DFT results

1. Sc₆Sn₂C (No. 225), in the Sc₆Sn₂O lattice: HSE12 electronic DOS in a window of about ±0.2 eV centered on the Fermi energy 0.767 states/eV per atom
2. BeHg₄S₄Te (No. 160): r2SCAN meta-GGA (remark: without LO-TO splitting) top zone-centre optical mode 613 cm^-1
3. VPd₂Cu (No. 123): HSE06 hybrid DFT electronic DOS in a window of about ±0.2 eV centered on the Fermi energy 0.671 states/eV per atom, mean Fermi speed 4.311 10⁵ m/s, polycrystalline shear modulus in the Voigt-Reuss-Hill approximation 68.26 GPa, VRH Young's modulus 181.5 GPa, c11 296.0 GPa, c12 108.8 GPa
4. Au₆As₂O₆SeS (No. 146): r2SCAN meta-GGA softest optical mode frequency at q = 0 (negative if unstable) 26.08 cm^-1